Task: estimate the rev-vdW-DF2 result for the reaction Zn(C2H5)2(g) + 1/2 [CoCl2]2(g) → Co(s) + ZnCl2(g) + C2H4(g) + C2H6(g) (remark: this method missed its lab check, putting depositions too far uphill).
Answer: electronic energy change of the reaction, ΔE -2.19 eV, reaction free energy ΔG(T = 200 °C, p_i = 1 bar for each gas) -2.96 eV, reaction free energy ΔG(T = 300 °C, p_i = 1 bar for each gas) -3.12 eV and reaction free energy ΔG(T = 400 °C, p_i = 1 bar for each gas) -3.26 eV